Computed values

magnesium hafnium carbide (MgHf2C) (space group R-3m), (11-20)-oriented surface, t_film = 6.5 Å
functional: HSE06
calculated band gap: 0.00 eV

cadmium monoxide (space group Pmmn)
functional: PBEsol0
calculated widest gap near the Fermi level: 1.866 eV
calculated gap between filled and empty levels: 1.866 eV
measured: CdO (Fm-3m): optical gap 2.29 eV (polycrystal, direct, Burstein-shifted, electron concentration 0.9 to 1.6e20 cm-3, photocurrent quantum yield spectra)

CrTiHfN3 (space group Cm), Fe substituting for Ti (site 1 of 2), 1 in 6
functional: PBEsol
density of states within about 0.4 eV of the Fermi level: 0.379 states/eV per atom
spin polarisation near the Fermi level: -22.92 %
net spin moment of the cell: 14.33 μB
largest spin moment on one atom: 2.800 μB

AsP3Se6 (space group Cm)
functional: HSE06+D3
calculated band gap: 1.03 eV

Y2CS (space group P63/mmc), As substituting for C, 1 in 8
functional: r2SCAN
lattice constant a: 3.754 Å
lattice constant c: 12.94 Å
mean distance from the doped site to its 6 nearest neighbours: 2.711 Å
change in volume per atom: 2.638 %

intermetallic Ti2Ni2CuAl5 (100) (space group P4/mbm), t_film = 13.0 Å
functional: r2SCAN
calculated band gap: 0.00 eV

intermetallic La9ScSn2 (space group P4/mmm), neutral La monovacancy (site 3 of 4), 24-site supercell, all Δμ = 0 relative to the elemental phases
functional: HSE06
remark: doubtful: it includes the strain energy of another functional's geometry
formation energy: 0.97 eV

intermetallic W5Mo7 (space group C2/m), Nb substitutional on W (next to 6 Mo and 2 W), 1/15 substitution
functional: PBEsol
remark: doubtful
density of states within about 0.4 eV of the Fermi level: 0.537 states/eV per atom

manganese gallium silicide (Mn2Ga2Si) (space group P-3m1), (0001)-oriented surface, t_film = 10.0 Å
functional: HSE06
calculated band gap: 0.00 eV

intermetallic LaFe4Al8 (space group I4/mmm), neutral interstitial O atom, 26-site supercell, all Δμ = 0 relative to the elemental phases
functional: PBEsol
formation energy: -2.56 eV

AlCuSSe (010) (space group Cc), t_film = 7.6 Å
functional: r2SCAN
surface energy: 0.56 J/m²

intermetallic LaNiCuGa (11-20) (space group R3m), t_film = 10.5 Å
functional: MS-B86bl
work function: 3.37 eV

Sn5Te6 (space group C2/m), Se substituting for Te (site 1 of 2), 1 in 18
functional: r2SCAN
substitution energy: -0.26 eV

InSr2SbO6 (space group C2/m), neutral Sr monovacancy, 30-site supercell, all Δμ = 0 relative to the elemental phases
functional: r2SCAN
formation energy: 10.09 eV

palladium boride (Pd2B) (space group Pnnm), In substitutional on Pd, 1/16 substitution
functional: r2SCAN
substitution energy: 1.45 eV

sodium cadmium lead oxide (Na2CdPbO4) (space group P2/m)
functional: HSE06
calculated widest gap near the Fermi level: 1.972 eV
calculated gap between filled and empty levels: 1.972 eV

intermetallic Nb5Co5RuPt (space group Imm2)
functional: r2SCAN
formation energy: -0.16 eV per atom

molybdenum cobalt silicide (MoCo3Si5) (space group I-4m2)
functional: optPBE-vdW
density of states within about 0.4 eV of the Fermi level: 0.304 states/eV per atom

scandium gallium aluminum nitride (Sc3Ga3Al2N8) (space group P-4), neutral Ga-on-Sc antisite (site 1 of 2), 32-site supercell, all Δμ = 0 relative to the elemental phases
functional: r2SCAN
formation energy: 2.28 eV

barium strontium lead sulfide (BaSrPbS4) (space group P2_1/m)
functional: SCAN+rVV10
remark: doubtful: it includes the strain energy of another functional's geometry
formation energy: -1.47 eV per atom

intermetallic Co4ZnGa3 (space group R-3m)
functional: r2SCAN
bulk modulus: 199 GPa

MgBe2S3 (space group Cc), (010) surface, 10.9 Å film
functional: PBEsol+D3(BJ)
ionization energy: 6.09 eV

hafnium vanadium indium carbide (HfV3In2C2) (space group P3m1), Mo substitutional on vanadium (site 3 of 3), 1/12 substitution
functional: HSE06
substitution energy: 0.65 eV

potassium tribromide (space group R-3m), neutral Br monovacancy (4-fold site), 32-atom supercell
functional: PBEsol
net spin moment of the cell: 1 μB
largest spin moment on one atom: 0.408 μB